[r2SCAN+U] triclinic F₄Mn (P1̄, triclinic): formation energy per atom = -2.38 eV atom⁻¹; vs expt.: F4Mn (phase not stated): formation enthalpy = -1108 kJ/mol (298 K)